DFT results

When CdCuO2 [I-42d] is calculated with r2SCAN+rVV10, the atomic volume is 13.4 A^3/atom.